DFT results

Ba2HfSe4 [P2_1/m, monoclinic], Ta_Hf, 1/4 substitution | DFT (r2SCAN) | calculated widest band gap in the vicinity of the Fermi level 2.040 eV | calculated gap between the highest occupied and lowest unoccupied levels 0.422 eV
Mg2CdZn3O6 [Pm, monoclinic] | DFT-PBEsol | calculated widest band gap in the vicinity of the Fermi level 0.948 eV | calculated gap between the highest occupied and lowest unoccupied levels 0.948 eV
HP2-SiS2 [P21/c], Fe substituting for Si (site 2 of 3), 1 in 12 | DD-r2SCANH (remark: doubtful: the run may have ended in a false, metastable or unconverged electronic or spin state) | calculated widest band gap in the vicinity of the Fermi level 1.642 eV | calculated gap between the highest occupied and lowest unoccupied levels 1.642 eV | net magnetic moment of the simulation cell (spin only) 2 Bohr magnetons | highest spin magnetic moment among all atomic sites 2.360 Bohr magnetons
MgTiTa2O8 [C2, monoclinic], Al_Ti, 1/4 substitution | DFT-PBEsol | calculated widest band gap in the vicinity of the Fermi level 2.889 eV | calculated gap between the highest occupied and lowest unoccupied levels 0.000 eV
zirconium pyrovanadate (ZrV2O7) [Pa-3, cubic] | DD-PBE0 | calculated widest band gap in the vicinity of the Fermi level 4.890 eV | calculated gap between the highest occupied and lowest unoccupied levels 4.890 eV [experiment: optical gap 2.05 eV (ceramic, 298 K, UV-vis absorption)]
Ga2SiSe [I-42d, tetragonal], S_Se, 1/16 substitution | DD-r2SCANH | calculated widest band gap in the vicinity of the Fermi level 1.806 eV | calculated gap between the highest occupied and lowest unoccupied levels 1.806 eV
AgNCO [R-3, rhombohedral], In_Ag, 1/6 substitution | DFT (LDA) | calculated widest band gap in the vicinity of the Fermi level 2.553 eV | calculated gap between the highest occupied and lowest unoccupied levels 2.553 eV
pyrite-type SnO2 [Pa-3] | hybrid DFT (HSE06) | calculated widest band gap in the vicinity of the Fermi level 2.658 eV | calculated gap between the highest occupied and lowest unoccupied levels 2.658 eV [experiment: SnO2 (phase not stated): band gap 3.5 eV (approximate value, undoped n-type)]